DFT results

compound	method	remark	result
tetragonal AlInAs2 (001) [zincblende (100)]/tetragonal CdSnAs2 (100) heterostructure, coincidence cell 4	r2SCAN+rVV10 with HSE06 band edges	not checked against measurements	hole barrier from AlInAs2 into CdSnAs2 -0.30 eV
cubic RuSi (100)/trigonal BaMg2Bi2 (10-11) heterostructure	r2SCAN+rVV10 with HSE06 band edges	this method missed its lab check	hole barrier from RuSi into BaMg2Bi2 -0.57 eV
hexagonal LaSeF (0001)/monoclinic SrSiO3 (10-1) heterostructure	r2SCAN+rVV10 with HSE06 band edges	-	hole barrier from LaSeF into SrSiO3 2.10 eV; electron barrier from SrSiO3 into LaSeF -1.91 eV
cubic ZnGa2O4 (100)/tetragonal Cu2ZnGeTe4 (001) heterostructure	r2SCAN+rVV10 with HSE06 band edges	-	hole barrier from ZnGa2O4 into Cu2ZnGeTe4 -3.27 eV; electron barrier from Cu2ZnGeTe4 into ZnGa2O4 0.82 eV
trigonal CaMg2As2 (0001)/cubic C (111) heterostructure	r2SCAN+rVV10 with HSE06 band edges	-	hole barrier from CaMg2As2 into C -0.40 eV; electron barrier from C into CaMg2As2 -3.87 eV
Pm-3m RbCaF3(100) on I23 Bi12GeO20(100)	r2SCAN+rVV10 with HSE06 band edges	-	hole barrier from RbCaF3 into Bi12GeO20 -2.43 eV; electron barrier from Bi12GeO20 into RbCaF3 3.07 eV
rhombohedral SrZrN2 (10-14)/tetragonal CuPN2 (110) heterostructure	r2SCAN+rVV10 with HSE06 band edges	this method missed its lab check	hole barrier from SrZrN2 into CuPN2 0.54 eV; electron barrier from CuPN2 into SrZrN2 -1.60 eV
tetragonal MgGeAs2 (001)/tetragonal CdSnP2 (100) heterostructure, coincidence cell 3	r2SCAN+rVV10 with dielectric-dependent hybrid r2SCAN band edges	not checked against measurements	hole barrier from MgGeAs2 into CdSnP2 0.12 eV